{"compound": "tetragonal Ta2ZrBa3O9", "space_group": "#123", "system": "N_O center (site 2 of 4), 1 out of 18", "method": "HSE06", "substitution energy [eV]": 2.42}
{"compound": "Zr2TaRh", "space_group": "P4/mmm", "system": "Hf substituting for Ta, 1 in 8", "method": "BEEF-vdW", "remark": "doubtful: it includes the strain energy of another functional's geometry", "substitution energy [eV]": -0.10}
{"compound": "rhombohedral TaInMn2O6", "space_group": "#146", "system": "F_O center (site 1 of 2), 1 out of 24", "method": "r2SCAN", "substitution energy [eV]": 1.18}
{"compound": "triclinic Sn3In4O12", "space_group": "#1", "system": "Mg_In center (site 3 of 4), 1 out of 8", "method": "MACE-MPA-0 (machine-learned potential)", "substitution energy [eV]": -1.51}
{"compound": "hexagonal tungsten disilicide", "system": "Pd_Si center, 1 out of 18", "method": "LDA", "remark": "doubtful: it includes the strain energy of another functional's geometry", "substitution energy [eV]": 0.33}
{"compound": "KNaLaNbO5", "space_group": "P4/nmm", "system": "Hf substituting for Nb, 1 in 4", "method": "PBEsol", "substitution energy [eV]": 1.28}
{"compound": "hexagonal LaAlGe (lanthanum aluminum germanide)", "space_group": "#194", "system": "Sr_La center (site 1 of 2), 1 out of 12", "method": "r2SCAN+SOC", "substitution energy [eV]": 0.67}
{"compound": "rhombohedral RhTa2C", "space_group": "#166", "system": "vanadium dopant on a Ta site, 1 out of 14", "method": "PET-OMAD-S (machine-learned potential)", "substitution energy [eV]": 0.27}
{"compound": "rhombohedral AlGa2Pt4Y", "space_group": "#166", "system": "In_Al center, 1 out of 4", "method": "PET-OMat-S (machine-learned potential)", "substitution energy [eV]": 1.92}
{"compound": "monoclinic Cd3Pb3S4Se2", "space_group": "#8", "system": "Al_Cd center (next to 4 S), 1 out of 9", "method": "WC", "remark": "doubtful: it includes the strain energy of another functional's geometry", "substitution energy [eV]": -0.23}
{"compound": "Na2H4BO4Cl", "space_group": "P4/nmm", "system": "F substituting for Cl, 1 in 4", "method": "HSE06", "remark": "doubtful: it includes the strain energy of another functional's geometry", "substitution energy [eV]": -1.39}
{"compound": "orthorhombic Al3MoNb12", "space_group": "#47", "system": "Hg_Al center (site 1 of 2), 1 out of 6", "method": "r2SCAN+SOC", "substitution energy [eV]": 0.81}
{"compound": "triclinic In2ZnS2Se2", "space_group": "#1", "system": "Cu_Zn center, 1 out of 5", "method": "PBEsol", "substitution energy [eV]": 1.64}
{"compound": "tetragonal Ag2V3", "space_group": "#139", "system": "Fe_V center (8-fold site), 1 out of 15", "method": "HSE06", "remark": "doubtful: it includes the strain energy of another functional's geometry", "substitution energy [eV]": 1.70}
{"compound": "orthorhombic Al4AgAu3La2", "space_group": "#21", "system": "In_Al center (site 2 of 3), 1 out of 12", "method": "r2SCAN+SOC", "substitution energy [eV]": 0.45}
{"compound": "K2CN2", "space_group": "C2/m", "system": "Sr substituting for K, 1 in 14", "method": "PBEsol", "substitution energy [eV]": 0.64}
{"compound": "monoclinic H4FeO2Br2", "space_group": "#12", "system": "Cr_Fe center, 1 out of 5", "method": "r2SCAN", "remark": "doubtful: the run may have ended in a false, metastable or unconverged electronic or spin state", "substitution energy [eV]": -0.76}
{"compound": "MgZnSn2As4", "space_group": "I-4", "system": "Ga substituting for Mg, 1 in 5", "method": "MS0", "remark": "doubtful: it includes the strain energy of another functional's geometry", "substitution energy [eV]": 1.20}
{"compound": "monoclinic Bi2AgSe3Cl", "space_group": "#11", "system": "S_Cl center, 1 out of 4", "method": "r2SCAN", "substitution energy [eV]": 2.04}
{"compound": "rhombohedral Ru4Zr3Sc", "space_group": "#166", "system": "Mg_Sc center, 1 out of 4", "method": "r2SCAN+rVV10", "substitution energy [eV]": 1.19}
{"compound": "Y6ScGaN8", "space_group": "R-3m", "system": "Si substituting for N (site 2 of 4), 1 in 24", "method": "r2SCAN+rVV10", "substitution energy [eV]": 6.76}
{"compound": "Ca2Au3InAl4", "space_group": "P-4m2", "system": "Ge substituting for In, 1 in 4", "method": "r2SCAN", "substitution energy [eV]": -0.09}
{"compound": "Fe10O11", "space_group": "P-1", "system": "Os substituting for Fe (site 3 of 5), 1 in 20", "method": "SOGGA11", "remark": "not the ground state; doubtful: it includes the strain energy of another functional's geometry", "substitution energy [eV]": 2.53}
{"compound": "gamma2-Mn5Al8", "space_group": "R3m", "system": "Ir substituting for Al (next to 9 Al and 3 Mn), 1 in 16", "method": "HSE06", "remark": "doubtful", "substitution energy [eV]": -3.12}